crystal & symmetry & system & theory & result & measured \\
\hline
ordered InP0.5Sb0.5 & P-4m2, tetragonal & - & GGA-PBE & lattice constant a 4.447 Å; lattice constant c 6.314 Å; density 5.084 g/cm³; mean distance to the nearest neighbour 2.684 Å & - \\
In2GaAlSe6 & P-6m2 & - & MACE-MPA-0 (machine-learned potential) & lowest optical phonon at the zone centre (negative if imaginary) -82.01 cm⁻¹ & - \\
Hf5Si3 & P63/mcm & - & PBE+rVV10L & density of states within about 0.4 eV of the Fermi level 0.476 states/eV per atom & - \\
NiAs-type PdSb & - & at a pressure of 2 GPa & GGA-PBEsol & resistivity times mean free path, ρλ (in the basal plane) 10.18 10⁻¹⁶ Ω m²; resistivity times mean free path, ρλ (along c) 10.20 10⁻¹⁶ Ω m² & - \\
Bi2O2Se & I4/mmm, tetragonal & - & HSE06@PBE & computed band gap 1.21 eV & - \\
NbSe2SnTe2 & P2/m, monoclinic & - & rev-vdW-DF2 & volume 27.6 Å³ per atom & - \\
rock-salt SeSn & - & - & TPSS & shear modulus (Hill average) 28.86 GPa; Young's modulus (Hill average) 73.06 GPa; elastic constant C11 134.4 GPa; elastic constant C12 10.76 GPa; elastic constant C44 16.36 GPa; Poisson's ratio (Hill average) 0.266 & SeSn (α, Pnma): shear modulus 16 GPa, Young's modulus 39 GPa, Poisson's ratio 0.22 \\
Co & Im-3m, cubic & - & EAM (force field) & energy relative to the hcp structure 63.72 meV/atom & - \\
PbMgSSe & Pmm2 & - & GGA-PBE & mean electron effective mass 0.13 electron masses & - \\
C3GeSi3Sn & C2, monoclinic & - & GGA-PBEsol & formation energy 0.27 eV per atom & - \\
CrF4Mn & Cmmm, orthorhombic & - & r2SCAN meta-GGA & net magnetic moment 0.17 μB per atom & - \\
FePtAuNi & Pmmm & at 8 GPa & GGA-PBE & lattice constant a 3.653 Å; lattice constant b 3.803 Å; lattice constant c 3.935 Å; density 15.39 g/cm³; mean distance to the nearest neighbour 2.636 Å; shortest distance from Ni to its first shell of neighbours 2.636 Å & - \\
ordered In0.5Ga1.5O3 & R-3, rhombohedral & R-3 configuration, 50% heteroatomic pairs & PBE+D3(BJ) & computed band gap 2.02 eV & In0.5Ga1.5O3 (alloy): band gap 4.55 eV (film) \\
HfTi3N4 & Cmmm & +1% biaxial strain in the (001) plane & GGA-PBE & density of states within about 0.2 eV of the Fermi level 0.435 states/eV per atom & - \\
O4TaY & P-4m2, tetragonal & at a pressure of 4.5 GPa & GGA-PBEsol & lattice constant a 3.534 Å; lattice constant c 5.273 Å; density 8.420 g/cm³; mean distance to the nearest neighbour 2.095 Å; mean distance from the Y site to its 4 nearest neighbours 2.167 Å & O4TaY (phase not stated) at ambient pressure: density 7.5 g/cm³ (Nb-activated phosphor) \\
AlCoLa2O6 & P4/mmm, tetragonal & - & GGA-PBE & formation energy -2.76 eV per atom & - \\